Computed values

r2SCAN predicts that a Ga atom (bonded to 4 O; 3.72 Å from the defect) at interstitial H (charge +1; as a hydroxyl; nearest metals Ga at 2.4 Å, Zn at 2.4 Å, Ga at 2.7 Å, Ga at 2.7 Å and Zn at 2.9 Å) in amorphous Ga-Zn oxide (Ga:Zn = 1:1) (remark: such values missed their lab check; a learned potential made the glass; includes a lasting rearrangement of the glass) has a C_Q(⁷¹Ga) of -12.1 MHz and an electric-field-gradient (EFG) asymmetry η of 0.85. LAK on r2SCAN geometries predicts that a Ga atom (bonded to 4 O; 3.82 Å from the defect) at interstitial H (charge -1; as a hydroxyl; nearest metals Ga at 2.4 Å, Zn at 2.5 Å, Zn at 2.6 Å, Zn at 2.6 Å and Ga at 2.7 Å) in amorphous oxide of Ga and Zn in the atomic ratio 2:1 (remark: such values missed their lab check; a learned potential made the glass; metals trap two of the electrons; includes a lasting rearrangement of the glass) has a C_Q(⁷¹Ga) of -18.0 MHz. r2SCAN gives a Ga atom (neighbours O at 1.84, 1.86, 2.08 and 2.18 Å; H at 1.54 Å; nearest metal Ga at 3.08 Å; 1.54 Å from the defect) at an O vacancy with two H 3.5 and 4.1 Å away (charge 0; as two H on metals; the missing O was bonded to 1 In and 2 Ga; the metals nearest to the vacant site are Ga at 2.0 Å, In at 2.0 Å, Ga at 2.3 Å, In at 3.0 Å and In at 3.5 Å) in amorphous oxide of In and Ga in the atomic ratio 1:2 (remark: such values missed their lab check; a learned potential made the glass) a C_Q(⁷¹Ga) of 29.6 MHz and an electric-field-gradient (EFG) asymmetry η of 0.23. HSE06 on r2SCAN geometries gives a Ga atom (bonded to 4 O; 2.32 Å from the defect) at interstitial H (charge +1; as a hydroxyl; nearest metals Ga at 2.3 Å, Ga at 2.5 Å, In at 2.8 Å, Ga at 2.8 Å and In at 3.3 Å) in amorphous In-Ga oxide (In:Ga = 1:5) (remark: such values missed their lab check; a learned potential made the glass; includes a lasting rearrangement of the glass) a C_Q(⁷¹Ga) of -16.8 MHz. HSE06 on r2SCAN geometries gives a Ga atom (bonded to 4 O at 1.80 to 1.90 Å) in non-crystalline In–Ga–Zn oxide with [In]:[Ga]:[Zn] = 2:3:1 (defect-free quenched configuration #5) (remark: such values missed their lab check; a learned potential made the glass) a C_Q(⁷¹Ga) of -15.9 MHz. HSE06 on r2SCAN geometries predicts that a Ga atom (bonded to 4 O; 3.90 Å from the defect) at interstitial H (charge +1; as a hydroxyl; nearest metals Ga at 2.3 Å, Ga at 2.8 Å, Ga at 2.9 Å, Zn at 2.9 Å and Ga at 3.1 Å) in amorphous oxide of Ga and Zn in the atomic ratio 5:1 (remark: such values missed their lab check; a learned potential made the glass) has a C_Q(⁷¹Ga) of -20.3 MHz. r2SCAN predicts that a Ga atom (with a share of the trapped electrons; neighbours O at 1.88, 1.88 and 1.90 Å; nearest metal In at 2.68 Å; 1.61 Å from the defect) at an O vacancy holding one H (charge -1; as H on metal; the missing O was bonded to 1 In and 2 Ga; nearest metals Ga at 1.6 Å, In at 1.7 Å, Ga at 2.1 Å, In at 3.5 Å and In at 3.6 Å) in amorphous In-Ga-Zn oxide (In:Ga:Zn = 4:1:1) (remark: such values missed their lab check; a learned potential made the glass; it may ionize in a larger cell; metals trap two of the electrons, and in HSE06 such forms are almost never as stable as charge +1; the sign means little, as η is near 1) has a C_Q(⁷¹Ga) of 11.1 MHz and an electric-field-gradient (EFG) asymmetry η of 0.81. r2SCAN gives a Ga atom (bonded to 5 O at 1.89 to 2.02 Å) in amorphous In-Ga-Zn oxide (In:Ga:Zn = 1:4:1) (defect-free, quenched sample 3) (remark: such values missed their lab check; a learned potential made the glass) a C_Q(⁷¹Ga) of -12.3 MHz and an electric-field-gradient (EFG) asymmetry η of 0.41. HSE06 on r2SCAN geometries predicts that a Ga atom (bonded to 4 O at 1.82 to 1.94 Å) in amorphous In-Ga oxide (In:Ga = 1:1) (defect-free, quenched sample 8) (remark: such values missed their lab check; a learned potential made the glass) has a C_Q(⁷¹Ga) of -15.7 MHz. LAK on r2SCAN geometries gives a Ga atom (bonded to 4 O; 3.44 Å from the defect) at an O vacancy (charge +2; the missing O was bonded to 2 In and 1 Zn; nearest metals Zn at 2.4 Å, Zn at 2.6 Å, In at 2.7 Å, In at 3.0 Å and In at 3.1 Å) in non-crystalline In–Ga–Zn oxide with [In]:[Ga]:[Zn] = 2:1:3 (remark: such values missed their lab check; a learned potential made the glass) a C_Q(⁷¹Ga) of 20.6 MHz. HSE06 on r2SCAN geometries predicts that a Ga atom (bonded to 4 O at 1.80 to 1.90 Å) (the lower in coupling of 2 such) in Ga2O3 in the amorphous phase (defect-free quenched configuration #8) (remark: such values missed their lab check; a learned potential made the glass; the sign means little, as η is near 1) has a C_Q(⁷¹Ga) of 19.4 MHz. LAK on r2SCAN geometries predicts that a Ga atom (bonded to 5 O; 3.81 Å from the defect) at an O vacancy with one H 2.2 Å away (charge -1; as H on metal; the missing O was bonded to 4 In; the metals nearest to the vacant site are In at 1.8 Å, In at 2.0 Å, In at 2.4 Å, In at 2.6 Å and In at 3.7 Å) in non-crystalline In–Ga–Zn oxide with [In]:[Ga]:[Zn] = 3:1:1 (remark: such values missed their lab check; a learned potential made the glass; it may ionize in a larger cell; metals trap two of the electrons, and in HSE06 such forms are almost never as stable as charge +1) has a C_Q(⁷¹Ga) of -16.4 MHz. LAK on r2SCAN geometries predicts that a Ga atom (neighbours O at 1.85, 1.88, 1.92, 1.94 and 2.23 Å; nearest metal Zn at 2.91 Å; 2.34 Å from the defect) at an O vacancy (charge +2; the missing O was bonded to 2 In and 1 Ga; nearest metals Ga at 2.3 Å, In at 2.5 Å, Zn at 2.6 Å, In at 2.9 Å and Zn at 3.2 Å) in a-InGaZnO4 (cooling rate 3 K/ps) (remark: such values missed their lab check; a learned potential made the glass; includes a lasting rearrangement of the glass) has a C_Q(⁷¹Ga) of -28.9 MHz and an electric-field-gradient (EFG) asymmetry η of 0.48. HSE06 on r2SCAN geometries gives a Ga atom (bonded to 4 O; to 6 O without the defect; 2.57 Å from the defect) at an O vacancy holding one H (charge +1; as H on metal; the missing O was bonded to 1 In, 2 Ga and 1 Zn; nearest metals Ga at 1.9 Å, In at 2.4 Å, Zn at 2.5 Å, Ga at 2.6 Å and Ga at 3.5 Å) in non-crystalline In–Ga–Zn oxide with [In]:[Ga]:[Zn] = 3:2:1 (remark: such values missed their lab check; a learned potential made the glass) a C_Q(⁷¹Ga) of -20.9 MHz. r2SCAN gives a Ga atom (bonded to 5 O at 1.83 to 2.05 Å) in amorphous In-Ga-Zn oxide (In:Ga:Zn = 1:2:1) (defect-free, quenched sample 5) (remark: such values missed their lab check; a learned potential made the glass) a C_Q(⁷¹Ga) of -20.5 MHz and an electric-field-gradient (EFG) asymmetry η of 0.41. LAK on r2SCAN geometries gives a Ga atom (bonded to 4 O; 2.83 Å from the defect) at interstitial H (charge +1; as a hydroxyl; nearest metals Ga at 2.4 Å, In at 2.6 Å, Ga at 2.8 Å, Ga at 2.9 Å and In at 3.0 Å) in amorphous In-Ga oxide (In:Ga = 2:1) (remark: such values missed their lab check; a learned potential made the glass) a C_Q(⁷¹Ga) of -15.8 MHz. HSE06 on r2SCAN geometries gives a Ga atom (bonded to 4 O; to 5 O without the defect; 2.50 Å from the defect) at an O vacancy holding one H (charge +1; as H on metal; the missing O was bonded to 3 Ga; nearest metals Ga at 1.8 Å, Ga at 1.9 Å, Ga at 2.5 Å, Zn at 3.4 Å and Zn at 3.6 Å) in amorphous oxide of Ga and Zn in the atomic ratio 1:2 (remark: such values missed their lab check; a learned potential made the glass; includes a lasting rearrangement of the glass; the sign means little, as η is near 1) a C_Q(⁷¹Ga) of -20.9 MHz. r2SCAN gives a Ga atom (bonded to 4 O; 3.39 Å from the defect) at interstitial H (charge -1; as H on metal; nearest metals Ga at 1.6 Å, In at 2.3 Å, In at 3.0 Å, Ga at 3.4 Å and In at 3.5 Å) in amorphous oxide of In and Ga in the atomic ratio 3:1 (remark: such values missed their lab check; a learned potential made the glass; usually not the lowest form at this charge; includes a lasting rearrangement of the glass) a C_Q(⁷¹Ga) of -11.2 MHz and an electric-field-gradient (EFG) asymmetry η of 0.39. LAK on r2SCAN geometries gives a Ga atom (bonded to 4 O; 3.22 Å from the defect) at an O vacancy holding one H (charge +1; as H on metal; the missing O was bonded to 1 Ga and 3 Zn; nearest metals Ga at 1.8 Å, Zn at 2.0 Å, Zn at 2.5 Å, Zn at 2.7 Å and Ga at 3.2 Å) in amorphous oxide of Ga and Zn in the atomic ratio 1:5 (remark: such values missed their lab check; a learned potential made the glass) a C_Q(⁷¹Ga) of 25.8 MHz. r2SCAN predicts that a Ga atom (bonded to 4 O; 3.35 Å from the defect) (the lower in coupling of 2 such) at interstitial H (charge -1; as H on metal; nearest metals Ga at 1.8 Å, In at 1.9 Å, Ga at 3.1 Å, Ga at 3.3 Å and Ga at 3.3 Å) in non-crystalline In–Ga–Zn oxide with [In]:[Ga]:[Zn] = 1:3:2 (remark: such values missed their lab check; a learned potential made the glass; usually not the lowest form at this charge; includes a lasting rearrangement of the glass) has a C_Q(⁷¹Ga) of -15.8 MHz and an electric-field-gradient (EFG) asymmetry η of 0.47.